Simulation summary

When the MnFe₃ (0001) surface (P6₃/mmc) (9.7 Å film) is calculated with r2SCAN, the work function φ is 4.68 eV.

When the WCr₈ (110) surface (I4/mmm) (6.1 Å film) is calculated with TASK, the work function φ is 4.47 eV.

We ran HSE06 on the La₄InGa₂ (10-11) surface (R-3m) (13.4 Å film) and found that its calculated E_gap is 0.00 eV.

When W substituting for Zn in zinc-blende ZnS (F-43m) (1 in 16) is calculated with DD-PBE0, the calculated maximum bandgap in the neighbourhood of the Fermi energy is 2.306 eV and the calculated gap between the highest occupied and lowest unoccupied levels is 1.181 eV. Experiment gives undoped ZnS (β, F-43m) a band gap of 3.6 eV (0 K).